GaPSeS3 in P2_1/c
functional: r²SCAN+rVV10
heavier-carrier mean m*: 2.16 m_0
electron–hole mass asymmetry (larger mean mass divided by smaller): 1.79

Tl2Ge2Se5 in C2/c
functional: r²SCAN+rVV10
heavier-carrier mean m*: 1.34 m_0

NaBaSb in P-62m
functional: r²SCAN+rVV10
heavier-carrier mean m*: 0.37 m_0

SrZn2P2 in P-3m1
functional: DFT (r2SCAN)
heavier-carrier mean m*: 0.38 m_0

CdZr(BO3)2 in R-3
functional: DFT (r2SCAN)
heavier-carrier mean m*: 1.32 m_0
electron–hole mass asymmetry (larger mean mass divided by smaller): 1.52

GaSi2P in R3m
functional: DFT (r2SCAN)
heavier-carrier mean m*: 0.32 m_0

TlSeH in Cmc2_1
functional: DFT (r2SCAN)
heavier-carrier mean m*: 0.88 m_0

chalcopyrite ZnSiP2 in I-42d
functional: DFT (r2SCAN)
heavier-carrier mean m*: 0.46 m_0

BaPb2S3 in Pmmn
functional: r²SCAN+rVV10
heavier-carrier mean m*: 0.60 m_0

KSnAs in P6_3mc
functional: r²SCAN+rVV10
heavier-carrier mean m*: 0.41 m_0

valentinite (Sb2O3)
functional: DFT (r2SCAN)
heavier-carrier mean m*: 1.26 m_0
electron–hole mass asymmetry (larger mean mass divided by smaller): 2.18

CdSiP2 in I-42d
functional: DFT (r2SCAN)
heavier-carrier mean m*: 0.45 m_0

InSe in R-3m
functional: r²SCAN+rVV10
heavier-carrier mean m*: 0.30 m_0

SrMg2Sb2 in P-3m1
functional: DFT (r2SCAN)
heavier-carrier mean m*: 0.50 m_0

Sr2ZrO4 in Pbca
functional: DFT (r2SCAN)
heavier-carrier mean m*: 4.43 m_0
electron–hole mass asymmetry (larger mean mass divided by smaller): 6.28

BaTeO3 in P-1
functional: DFT (r2SCAN)
heavier-carrier mean m*: 1.77 m_0
electron–hole mass asymmetry (larger mean mass divided by smaller): 1.17

CsIO3 in I-43m
functional: r²SCAN+rVV10
heavier-carrier mean m*: 0.62 m_0
electron–hole mass asymmetry (larger mean mass divided by smaller): 1.02

KCaI3 in Pnma
functional: r²SCAN+rVV10
heavier-carrier mean m*: 2.08 m_0
electron–hole mass asymmetry (larger mean mass divided by smaller): 1.20

SrHfSeS2 in Pnma
functional: r²SCAN+rVV10
heavier-carrier mean m*: 0.51 m_0

monoclinic AgO
functional: DFT (r2SCAN)
heavier-carrier mean m*: 1.36 m_0

anti-Ruddlesden-Popper Ca4Sb2O in I4/mmm
functional: r²SCAN+rVV10
heavier-carrier mean m*: 0.47 m_0

SrPb2S3 in P-3m1
functional: DFT (r2SCAN)
heavier-carrier mean m*: 0.35 m_0

Na2AgSbS3 in P2_1/m
functional: DFT (r2SCAN)
heavier-carrier mean m*: 1.26 m_0
electron–hole mass asymmetry (larger mean mass divided by smaller): 1.72

vacancy-ordered double perovskite Cs2HfCl6
functional: r²SCAN+rVV10
heavier-carrier mean m*: 2.45 m_0
electron–hole mass asymmetry (larger mean mass divided by smaller): 1.08

Hg3(BO3)2 in R-3c
functional: r²SCAN+rVV10
heavier-carrier mean m*: 3.34 m_0
electron–hole mass asymmetry (larger mean mass divided by smaller): 2.64

NaMgP in Pnma
functional: DFT (r2SCAN)
heavier-carrier mean m*: 1.19 m_0

RbNbS3 in Cmc2_1
functional: r²SCAN+rVV10
heavier-carrier mean m*: 1.58 m_0

In3Te4Cl in Cm
functional: r²SCAN+rVV10
heavier-carrier mean m*: 0.80 m_0

Cu2ZnSiSe4 in I-4
functional: DFT (r2SCAN)
heavier-carrier mean m*: 0.89 m_0

alpha-SrHfSe3
functional: r²SCAN+rVV10
heavier-carrier mean m*: 0.51 m_0

elpasolite Cs2KScCl6
functional: r²SCAN+rVV10
heavier-carrier mean m*: 3.44 m_0
electron–hole mass asymmetry (larger mean mass divided by smaller): 1.15

K2ZrTeO6 in Fm-3m
functional: DFT (r2SCAN)
heavier-carrier mean m*: 2.00 m_0
electron–hole mass asymmetry (larger mean mass divided by smaller): 4.74